DFT results

monoclinic (P21/c) ZrO2 with Be on 3.12% of the cation sites and compensating vacancies on 1.56% of the O sites, clamped to the polar phase's (001) plane at -2% biaxial strain, in its own lowest orientation, one quasi-random Zr31BeO63 cell / r2SCAN+rVV10 / mean qB(Be) 1.76 e / mean qB(Zr) 2.67 e / mean qB(O) -1.34 e
monoclinic Hf0.5Zr0.5O2, space group P21/c, doped with beryllium (3.12% of cation sites) and containing 1.56% compensating oxygen vacancies, in-plane lattice fixed to the polar phase's (001) plane at +2% biaxial strain, most stable orientation of this phase, one Zr16Hf15BeO63 special quasirandom structure / r2SCAN+rVV10 / mean qB(Be) 1.76 e / mean qB(Hf) 2.72 e / mean qB(Zr) 2.68 e / mean qB(O) -1.36 e
charge-compensated Be-doped tetragonal HfO2 (P42/nmc) with Be on 6.25% of cation sites and vacancies on 3.12% of O sites, fully relaxed, single Hf30Be2O62 SQS / r2SCAN+rVV10 (remark: the tetragonal cell is distorted, and is tetragonal only on average) / mean qB(Be) 1.76 e / mean qB(Hf) 2.73 e / mean qB(O) -1.38 e